formula	symmetry	system	theory	remark	result
ordered Hf0.5Zr0.5O2	Pc, monoclinic	La–F defect pair (La(Hf)–F(O)), an ordered alloy, in its lowest form at each charge	HSE06 hybrid DFT	the supercell may bias an open shell's anisotropy; a charge isn't stable at this strain; not checked against measurements	change in formation energy at -2% biaxial strain in the (001) plane (charge -1, Fermi level at the valence band top) 520 meV; change in formation energy at +1% strain under uniaxial stress along [100] (charge -1, Fermi level at the valence band top) -41 meV
monoclinic HfO2	-	W–La defect pair (W(Hf)–La(Hf)), in its lowest form at each charge	HSE06 hybrid DFT	the supercell may bias an open shell's anisotropy; it may have changed its form; not checked against measurements	change in formation energy at -2% biaxial strain in the (001) plane (charge 0) 253 meV
rhombohedral perovskite LaAlO3	-	Sr substitutional on La, in its lowest form at each charge	HSE06 hybrid DFT	rough, as the host's stress is far from linear; the supercell may bias an open shell's anisotropy; it may have changed its form; not checked against measurements	change in formation energy at -2% biaxial strain in the (001) plane (charge +1, Fermi level at the valence band top) 19 meV